Computed values

At the r²SCAN+rVV10 level, Nb3MoSe8 (R3m) shows a net magnetic moment μ of 0.00 μ_B/atom. According to r²SCAN, rhombohedral Sr₂₄Nb₁₅O₆₀(SeO₄) (R3m) (remark: the magnetic order is undecided) has a net magnetic moment μ of 0.01 μ_B/atom.